- added Li atom in a-GeSe, charge +1, mean over cells: DFT-r2SCAN (remark: a learned potential made the glass) atoms-in-molecules charge of Li in the pre-migration state 0.90 e, initial-state total magnetic moment for migration 0.0 μB, first-neighbor distance of Li at the starting point of the migration path 2.62 Å, strain energy of the glass in the initial state of migration 0.13 eV
- Li substituting for Ni in amorphous Ni55W45, mean over sites: DFT-r2SCAN (remark: a learned potential made the glass) Li Bader charge 0.81 e, volume enclosed by the zero-flux surfaces around Li 2.7 Å3, magnetic moment on Li 0 μB, nearest-neighbor distance of Li 2.30 Å